Calculated properties

With MN12-SX, we obtain for a neutral P-on-B antisite ($\mathrm{P_{B}}$) (site 5 of 6) in AsB$_{6}$N$_{3}$P$_{2}$ (P3m1) (supercell size: 48 atoms) an average DOS within approximately ±0.4 eV of the Fermi level of 0.077 states/eV per atom.